crystal, symmetry, functional, result
triclinic Ag2MnAuCl6, #1, HSE06, calculated direct gap Eg^dir 0.20 eV
RaCO3, Pnma, r2SCAN, calculated direct gap Eg^dir 5.02 eV; calculated SOC-corrected band gap 5.02 eV
monoclinic CuCrZrS4, #3, HSE06, calculated direct gap Eg^dir 1.64 eV
triclinic C12H10Br4, #2, HSE06, calculated direct gap Eg^dir 4.56 eV; calculated SOC-corrected band gap 4.48 eV